Simulation summary

LaPdAl4 (No. 51) was studied in DFT-r2SCAN, where its volume-normalised absorption cross-section of a small spherical particle in water over 400–700 nm equals 11 μm²/μm³ and its volume-normalised absorption cross-section of a small spherical particle in water over 700–1350 nm equals 3.8 μm²/μm³.
Ag5Se (Cmmm) was studied in DFT-r2SCAN, where its volume-normalised absorption cross-section of a small spherical particle in water over 400–700 nm equals 21 μm²/μm³ and its volume-normalised absorption cross-section of a small spherical particle in water over 700–1350 nm equals 7.3 μm²/μm³.